PET-OMat-S (machine-learned potential) gives thiogallate-type cadmium aluminum selenide an energy of formation of -0.82 eV per atom.

SevenNet-l3i5 (machine-learned potential) gives CsScS2 (space group R-3m) an energy of formation of -1.69 eV per atom.

PET-MAD-S 1.6+D3(BJ) (machine-learned potential) predicts that In4AsPBi2 (space group I-4, tetragonal) has an energy of formation of -0.18 eV per atom.

r²SCAN predicts that Ag4Zn2Ga (space group Cmmm, orthorhombic) has an energy of formation of 0.03 eV per atom.

BLYP+D3(BJ) gives magnesium metasilicate (space group R3c, rhombohedral) (remark: doubtful: it includes the strain energy of another functional's geometry) an energy of formation of -2.94 eV per atom. In experiments on MgSiO3 (enstatite (orthorhombic), Pbca), the formation enthalpy is -1546.8 kJ/mol (298.15 K).

RPA@PBEsol predicts that TiMnNiAl (space group F-43m) (remark: doubtful: it includes the strain energy of another functional's geometry) has an energy of formation of -0.42 eV per atom.

r²SCAN gives Ba2SrIn2As3P (space group Cm) an energy of formation of -1.04 eV per atom.

r²SCAN gives Ta3Ru4Al (space group Cmmm, orthorhombic) an energy of formation of -0.55 eV per atom.

r²SCAN+rVV10 gives Cu2GaSbSe4 (space group I-42m) an energy of formation of -0.29 eV per atom.

DFT-LDA predicts that Al2NP (space group P3m1) (remark: doubtful: it includes the strain energy of another functional's geometry) has an energy of formation of -0.83 eV per atom.

TM gives SiCO4 (space group C222_1, orthorhombic) an energy of formation of -1.85 eV per atom.

MS1 predicts that LuInOSe2 (space group P4/nmm, tetragonal) has an energy of formation of -1.75 eV per atom.

GGA-PBEsol gives SrCu2Se2 (space group I4/mmm) an energy of formation of -0.84 eV per atom.

SevenNet-0 (machine-learned potential) gives MgLaCu2Zn2 (space group P-3m1) an energy of formation of -0.23 eV per atom.

PET-OMat-S (machine-learned potential) gives Pb5SSe3Te (space group I4mm) an energy of formation of -0.51 eV per atom.

BEEF-vdW predicts that PbCd2ZnSe4 (space group Pm, monoclinic) has an energy of formation of -0.54 eV per atom.

DFT-LDA predicts that CuSb2 (space group Pnnm, orthorhombic) (remark: doubtful: it includes the strain energy of another functional's geometry) has an energy of formation of 0.07 eV per atom.

LDA+SOC predicts that Ti6AgSn (space group P-6m2, hexagonal) (remark: doubtful: it includes the strain energy of another functional's geometry) has an energy of formation of -0.14 eV per atom.

GGA-PBEsol gives Na4GaICl4 (space group C2/m, monoclinic) an energy of formation of -1.50 eV per atom.

r²SCAN predicts that CrNiF6 (space group R-3, rhombohedral) has an energy of formation of -2.58 eV per atom.

r²SCAN predicts that Sc2NaCuO4 (space group R-3m, rhombohedral) (1/1 SL) has an energy of formation of -2.74 eV per atom.

r²SCAN+rVV10 predicts that MnFe2Ga3 (space group Cmmm, orthorhombic) has an energy of formation of -0.18 eV per atom.

HSE gives delta-Pd2Al3 an energy of formation of -0.92 eV per atom.

GGA-PBEsol predicts that Pb2HgZnTe4 (space group Pmm2) has an energy of formation of -0.13 eV per atom.

HSE predicts that Sn5GeSe6 (space group C2/m, monoclinic) (remark: doubtful: it includes the strain energy of another functional's geometry) has an energy of formation of -0.34 eV per atom.

SCAN gives CoCuGa2 (space group I-4m2) (remark: doubtful: it includes the strain energy of another functional's geometry) an energy of formation of -0.10 eV per atom.

HSE predicts that AcAg2BSeS3 (space group P1) (remark: doubtful) has an energy of formation of -0.96 eV per atom.

r²SCAN predicts that InGaTe (space group P3m1) has an energy of formation of -0.18 eV per atom.

r²SCAN+SOC gives Al4Pt2GaGe (space group P-6m2) an energy of formation of -0.32 eV per atom.

OFR2 gives Rb3Na3As2 (space group R-3m) an energy of formation of -0.36 eV per atom.

HSE predicts that Zn3HfTi2N6 (space group C2/m, monoclinic) has an energy of formation of -0.89 eV per atom.

HSE predicts that Sc3ZnN (space group Pm-3m) has an energy of formation of -1.08 eV per atom.